DFT results

interstitial Ga near the interface of amorphous Al2O3 on amorphous InGa3Zn2O8, 6.8 Å into the amorphous InGa3Zn2O8 from interface 1, bonded to 4 O at charge +3, bonded to 1 In + 3 O at charge +1 / r²SCAN (remark: one site in one model; one charge is only metastable; the glass itself may hold the carrier; not converged with the cell's size; the same calculation in HSE06 missed its lab check) / trap energy ET − EV for the +3/+1 transition, with respect to the a-InGa3Zn2O8 valence band 2.14 eV
C on O's site with added H near the interface of amorphous HfO2 on amorphous InGa3Zn2O8, 0.1 Å into the amorphous HfO2 from interface 1 / HSE (remark: one site in one model; one charge is only metastable; the glass itself may hold the carrier; this method missed its lab check) / trap energy ET − EV for the 0/-1 transition, with respect to the a-InGa3Zn2O8 valence band 2.98 eV